Relaxed structures from a DFT study of Mg on Al's site next to N on O's site in Al2O3 (R-3c)

They can include metastable forms and reference structures, such as a clean host or a free molecule. Learned potentials proposed many of the starting structures, and made any amorphous part.

A periodic cell (Al151MgNO227, charge -1, net moment 1 μB), relaxed in r2SCAN:
380
Lattice="4.7594 8.2436 12.996 -4.7594 8.2436 -12.996 -11.8986 6.8697 8.664" pbc="T T T"
Al -4.76 8.244 -11.073
Al -7.139 9.619 -10.589
O -4.029 6.982 -9.744
O -4.03 9.506 -9.745
Al -9.521 10.993 -8.906
Al -4.758 8.244 -8.424
O -3.109 5.607 -7.582
O -3.108 8.133 -7.581
O -5.488 9.728 -7.581
O -8.06 10.991 -7.581
O -3.301 10.99 -7.58
O -10.247 12.25 -7.582
Al -7.14 9.618 -6.741
Al -2.379 6.87 -6.257
Al -9.521 10.992 -6.258
Al -4.76 10.991 -6.257
O -4.032 6.76 -5.419
O -6.411 8.356 -5.419
O -8.598 9.618 -5.418
O -3.84 9.616 -5.417
O -6.411 10.88 -5.417
O -8.79 12.475 -5.416
O -4.034 12.474 -5.415
O -10.976 13.743 -5.416
Al -2.379 4.122 -4.573
Al -4.761 8.243 -4.577
Al -11.901 12.371 -4.578
Al -7.142 12.365 -4.573
Al -2.383 12.364 -4.574
Al -4.76 5.495 -4.092
Al -7.141 9.618 -4.093
Al -2.381 9.617 -4.091
Al -14.286 13.738 -4.094
Al -9.522 13.741 -4.092
Al -4.764 13.738 -4.091
O -5.488 6.981 -3.258
O -8.061 8.244 -3.257
O -3.302 8.243 -3.251
O -10.249 9.507 -3.254
O -5.488 9.507 -3.257
O -7.87 11.102 -3.253
O -3.112 11.099 -3.251
O -10.442 12.366 -3.251
O -5.684 12.364 -3.251
O -3.117 5.389 -3.247
O -12.63 13.628 -3.249
O -7.87 13.627 -3.25
O -3.121 13.62 -3.246
O -15.008 15.224 -3.245
O -10.246 15.223 -3.243
Al -7.138 6.87 -2.413
Al -2.381 6.87 -2.407
Al -9.521 10.991 -2.407
Al -4.762 10.99 -2.41
Al -11.9 15.112 -2.409
Al -7.142 15.111 -2.408
Al -2.382 4.125 -1.924
Al -4.756 8.243 -1.93
Al -11.899 12.365 -1.925
Al -7.142 12.363 -1.924
Al -2.381 12.363 -1.924
Al -14.278 16.487 -1.928
O -1.465 2.753 -1.077
O -4.032 4.011 -1.083
O -1.655 5.612 -1.079
O -3.838 6.871 -1.085
O -6.402 8.129 -1.104
O -1.652 8.135 -1.083
O -8.791 9.73 -1.097
O -4.027 9.729 -1.088
O -10.978 10.991 -1.085
O -6.216 10.986 -1.091
O -1.46 10.99 -1.082
O -13.549 12.255 -1.082
O -8.793 12.256 -1.088
O -4.032 12.253 -1.084
O -11.17 13.85 -1.082
O -6.411 13.85 -1.085
O -1.659 13.843 -1.074
O -13.357 15.113 -1.082
O -8.598 15.113 -1.083
O -3.844 15.112 -1.083
O -11.17 16.375 -1.081
Al -7.143 9.602 -0.254
Al -4.759 5.495 -0.241
Al -2.381 9.618 -0.242
Al -14.276 13.738 -0.241
Al -9.519 13.736 -0.239
Al -4.762 13.739 -0.241
Al 0.001 2.755 0.243
Al -7.138 6.862 0.235
Al -2.381 6.869 0.241
Al -9.517 10.985 0.247
Al -4.758 10.995 0.236
Al 0.001 10.989 0.242
Al -11.898 15.111 0.242
Al -7.14 15.114 0.242
Al -2.379 15.114 0.241
O -7.848 8.345 1.032
O -0.923 1.376 1.086
O -3.11 2.637 1.085
O -5.485 4.23 1.082
O -0.733 4.236 1.097
O -3.299 5.494 1.082
O -5.482 6.753 1.076
O -0.732 6.761 1.087
O -3.104 8.355 1.081
O -10.437 9.615 1.08
O -5.662 9.617 1.073
O -0.92 9.617 1.085
O -12.629 10.881 1.082
O -7.85 10.898 1.053
O -3.106 10.883 1.081
O -10.245 12.477 1.084
O -5.485 12.483 1.077
O -0.729 12.474 1.086
O -12.821 13.738 1.083
O -8.06 13.744 1.082
O -3.301 13.742 1.085
O -10.248 15.003 1.082
O -5.488 15.006 1.081
O -0.734 15 1.092
O -12.628 16.597 1.083
O -7.868 16.598 1.084
O -3.11 16.599 1.084
O -10.441 17.858 1.081
Al -2.382 4.123 1.927
Al -4.75 8.236 1.924
Al 0.002 8.244 1.927
Al -11.898 12.359 1.93
Al -7.139 12.371 1.929
Al -2.379 12.367 1.925
Al -14.278 16.487 1.924
Al -9.519 16.487 1.925
Al -4.76 16.489 1.924
Al -9.5 8.219 1.971
Al -4.762 5.496 2.41
Al 0 5.494 2.413
Al -11.889 9.603 2.415
Al -7.086 9.632 2.377
Al -2.375 9.619 2.409
Al -9.52 13.741 2.413
Al -4.757 13.741 2.407
Al 0.004 13.74 2.411
Al -11.9 17.86 2.408
Al -7.14 17.863 2.408
O -3.836 4.122 3.25
O -6.408 5.383 3.248
O -8.756 6.937 3.191
O -4.018 6.978 3.242
O -11.05 8.201 3.19
O -6.191 8.243 3.236
O -4.018 9.509 3.249
O 0.731 9.507 3.25
N -8.769 9.596 3.15
O -6.372 11.13 3.234
O -1.646 11.104 3.248
O -3.827 12.372 3.249
O -11.175 13.638 3.245
O -6.403 13.642 3.248
O -13.551 15.226 3.249
O -8.791 15.231 3.25
O -4.028 15.227 3.248
O -10.979 16.488 3.248
O -6.217 16.49 3.249
O -13.552 17.748 3.248
O -8.791 17.75 3.248
O -4.03 17.751 3.249
O -1.651 2.858 3.252
O 0.922 4.121 3.253
O -1.649 5.385 3.255
O 0.729 6.981 3.252
O -1.454 8.244 3.25
O -11.189 11.119 3.254
O -13.366 12.372 3.252
O -8.59 12.392 3.259
O 0.922 12.365 3.253
O -1.646 13.63 3.252
O -1.458 16.489 3.25
O -11.173 19.337 3.25
Al 0.001 2.747 4.09
Al -7.163 6.891 4.081
Al -2.378 6.87 4.092
Al -9.534 11.007 4.13
Al -4.748 10.996 4.09
Al 0.003 10.991 4.092
Al -11.899 15.116 4.091
Al -7.139 15.116 4.091
Al -2.378 15.115 4.089
Al -9.522 19.235 4.091
Al -2.379 4.122 4.575
Mg -9.573 8.236 4.643
Al -4.762 8.24 4.574
Al 0.002 8.243 4.575
Al -11.901 12.369 4.578
Al -7.137 12.366 4.571
Al -2.374 12.369 4.573
Al -9.519 16.489 4.573
Al -4.758 16.489 4.573
Al -11.905 20.611 4.576
O -0.728 4.009 5.416
O -7.873 5.606 5.415
O -3.102 5.604 5.418
O 1.649 5.605 5.415
O -5.652 6.853 5.41
O -0.92 6.87 5.417
O -7.77 8.133 5.423
O -3.105 8.132 5.415
O 1.648 8.131 5.415
O -5.472 9.739 5.415
O -0.729 9.729 5.414
O -12.839 11.004 5.423
O -8.051 11.013 5.436
O -3.292 10.997 5.416
O 1.456 10.991 5.415
O -10.253 12.305 5.418
O -5.482 12.262 5.415
O -0.727 12.256 5.416
O -12.632 13.857 5.417
O -7.861 13.861 5.419
O -3.106 13.854 5.414
O -10.442 15.124 5.419
O -5.676 15.119 5.416
O -0.92 15.115 5.414
O -12.63 16.378 5.415
O -7.867 16.381 5.414
O -3.107 16.378 5.413
O -10.248 17.966 5.418
O -5.487 17.972 5.415
O -12.826 19.23 5.416
O -8.059 19.235 5.414
O -10.253 20.478 5.419
O -10.296 9.845 5.473
Al -7.136 9.621 6.247
Al -4.757 5.494 6.254
Al 0 5.495 6.257
Al -11.907 9.626 6.26
Al -2.379 9.618 6.255
Al -4.758 13.742 6.255
Al 0.002 13.74 6.256
Al -9.515 13.753 6.259
Al -11.899 17.861 6.257
Al -7.14 17.865 6.254
Al -7.132 6.885 6.723
Al -2.38 6.87 6.741
Al 2.379 6.868 6.743
Al -4.759 10.993 6.738
Al 0.002 10.991 6.741
Al -11.9 15.114 6.741
Al -7.137 15.115 6.739
Al -2.38 15.114 6.738
Al -9.522 19.234 6.739
Al -9.539 10.996 6.751
O -1.459 5.494 7.581
O -8.793 6.759 7.577
O -4.025 6.758 7.587
O 0.725 6.755 7.582
O -11.177 8.355 7.587
O -6.398 8.357 7.599
O -1.65 8.355 7.581
O -8.595 9.619 7.587
O -3.833 9.619 7.582
O 0.916 9.618 7.581
O -11.183 10.898 7.619
O -6.404 10.883 7.585
O -1.649 10.881 7.581
O -8.795 12.483 7.589
O -4.028 12.478 7.58
O 0.728 12.479 7.581
O -10.98 13.75 7.592
O -6.216 13.741 7.581
O -1.458 13.74 7.578
O -8.788 15.007 7.582
O -4.03 15.003 7.579
O -11.171 16.598 7.584
O -6.41 16.6 7.579
O -8.598 17.862 7.581
O -11.172 19.119 7.584
O -6.411 19.125 7.58
O -8.793 20.716 7.582
O -10.987 21.966 7.611
Al -9.521 8.243 8.414
Al -4.756 8.244 8.425
Al 0 8.244 8.423
Al -11.903 12.375 8.433
Al -7.141 12.364 8.42
Al -2.38 12.365 8.421
Al -9.519 16.488 8.424
Al -4.76 16.488 8.421
Al -11.904 20.602 8.43
Al -7.138 9.614 8.9
Al -2.38 9.618 8.905
Al 2.383 9.615 8.906
Al -9.52 13.739 8.908
Al -4.76 13.739 8.904
Al -7.14 17.863 8.905
O -0.734 6.98 9.747
O -3.301 8.244 9.748
O 1.447 8.245 9.75
O -0.734 9.507 9.749
O -7.867 11.102 9.748
O -3.109 11.102 9.745
O 1.645 11.103 9.746
O -5.681 12.365 9.745
O -0.923 12.364 9.744
O -7.868 13.629 9.746
O -3.107 13.627 9.741
O -10.247 15.226 9.749
O -5.49 15.225 9.742
O -8.06 16.488 9.746
O -10.248 17.749 9.748
O -7.868 19.347 9.746
O -8.061 8.242 9.75
O -10.248 9.506 9.753
O -5.486 9.507 9.752
O -10.441 12.372 9.759
O -10.441 20.604 9.757
Al 2.366 6.864 10.588
Al -9.518 10.991 10.589
Al -4.76 10.992 10.588
Al -0.001 10.992 10.587
Al -7.139 15.112 10.59
Al -9.517 19.234 10.591
Al -4.761 8.243 11.073
Al -0.003 8.245 11.071
Al -7.139 12.364 11.07
Al -2.38 12.365 11.07
Al -9.516 16.487 11.073
Al -4.76 16.485 11.071
O -1.652 8.132 11.913
O 3.104 8.127 11.918
O -8.79 9.727 11.915
O -4.03 9.726 11.914
O 0.728 9.729 11.915
O -6.219 10.989 11.911
O -1.459 10.991 11.912
O -4.033 12.249 11.905
O -8.789 12.253 11.915
O -6.411 13.847 11.907
O -1.645 13.848 11.904
O -8.598 15.11 11.908
O -3.835 15.105 11.893
O -6.41 16.375 11.907
O -8.79 17.975 11.908
Al -7.139 9.617 12.754
Al -2.38 9.618 12.755
Al 2.382 9.617 12.753
Al -9.516 13.74 12.756
Al -4.758 13.74 12.751
Al -7.138 17.859 12.76
Al -9.518 10.991 13.238
Al -4.759 10.99 13.236
Al 0.001 10.991 13.237
Al -7.133 15.115 13.243
Al -9.516 19.233 13.24
O -3.294 13.716 14.05
O -0.921 9.617 14.078
O -7.869 10.877 14.078
O -3.107 10.876 14.077
O -5.49 12.466 14.075
O -8.063 13.738 14.078
O -5.482 14.989 14.061
O -7.886 16.601 14.052
Al -7.138 12.364 14.923
Al -2.379 12.366 14.918
Al -9.515 16.486 14.921
Al -4.757 13.734 15.397
O -1.649 11.101 16.243
O -8.605 12.355 16.239
O -3.837 12.355 16.239
O -6.417 13.607 16.239
O -8.805 15.219 16.248
O -8.799 17.752 16.241
Al -7.133 15.108 17.085
Al -2.383 12.376 17.567
O -7.916 13.825 18.406
O -7.88 16.379 18.419
O -5.769 15.01 18.45
Al -4.77 13.733 19.249
Al -7.14 15.094 19.731
